Computed values

- isolated Ti adatom at the A-type step (square microfacet) of Mg(0001): RPBE (remark: the adatom is metastable, as it's lower once it enters or rearranges the surface) energy at the lower step edge relative to the terrace -0.811 eV
- isolated Cr adatom at the A-type step (square microfacet) of Al(111): PBEsol energy at the lower step edge relative to the terrace -1.033 eV
- a single Pd adatom at a close-packed step of Mo(110): r2SCAN+rVV10 (remark: the slab's magnetism may be an artefact) energy at the lower step edge relative to the terrace -0.387 eV
- isolated Fe adatom at the A-type step (square microfacet) of Ru(0001): r2SCAN+rVV10 (remark: the slab's magnetism may be an artefact) energy at the lower step edge relative to the terrace -0.956 eV
- a single Ru adatom at a close-packed step of Nb(110): r2SCAN+rVV10 (remark: the adatom is metastable, as it's lower once it enters or rearranges the surface; the program warned about an electronic state; the slab's magnetism may be an artefact) energy at the lower step edge relative to the terrace -0.763 eV
- single Ni adatom at a close-packed step of Ag(100): RPBE (remark: the adatom is metastable, as it's lower once it enters or rearranges the surface; functionals disagree on its spin) energy at the lower step edge relative to the terrace -0.263 eV
- a single Bi adatom at a close-packed step of Ni(100): RPBE energy at the lower step edge relative to the terrace -0.198 eV
- single Zr adatom at a close-packed step of Pt(100): PBEsol (remark: the adatom is metastable, as it's lower once it enters or rearranges the surface) energy at the lower step edge relative to the terrace -0.486 eV
- single Mn adatom at a close-packed step of V(110): RPBE (remark: functionals disagree on its spin) energy at the lower step edge relative to the terrace -0.437 eV
- one adsorbed rhodium atom at a step with a triangular microfacet (B type) on the (111) surface of gold: PBEsol (remark: the adatom is metastable, as it's lower once it enters or rearranges the surface; functionals disagree on its spin) energy at the lower step edge relative to the terrace -1.053 eV
- one adsorbed Zn atom at a B-type step (triangular, {111}-like step face) on Zn(0001): RPBE energy at the lower step edge relative to the terrace -0.320 eV
- a single Hf adatom at a B step (with a triangular microfacet) of Rh(111): PBEsol energy at the lower step edge relative to the terrace -0.901 eV
- isolated Mg adatom at the A-type step (square microfacet) of Pd(111): PBEsol energy at the lower step edge relative to the terrace -0.827 eV
- one adsorbed bismuth atom at a step with a triangular microfacet (B type) on the (111) surface of copper: r2SCAN+rVV10 energy at the lower step edge relative to the terrace -0.689 eV